{"compound": "MnAuC2O6", "space_group": "R-3, #148", "method": "WC", "density of states within about 0.2 eV of the Fermi energy [states/eV per atom]": 0.376, "spin polarisation in the vicinity of the Fermi level [%]": 99.99, "largest atomic spin magnetic moment [μB]": 3.416}
{"compound": "SnEuO2Cl2", "space_group": "P4mm, #99", "method": "DFT (PBEsol)", "remark": "doubtful", "density of states within about 0.2 eV of the Fermi energy [states/eV per atom]": 1.033, "spin polarisation in the vicinity of the Fermi level [%]": 75.28}
{"compound": "Cu2Sc", "space_group": "I4/mmm, #139", "method": "DFT-LDA", "density of states within about 0.2 eV of the Fermi energy [states/eV per atom]": 0.393, "Fermi-surface average of vF [10⁵ m/s]": 4.973}
{"compound": "NbS2", "system": "sheet, on the lattice of NbSe2", "method": "r2SCAN meta-GGA", "density of states within about 0.2 eV of the Fermi energy [states/eV per atom]": 1.018}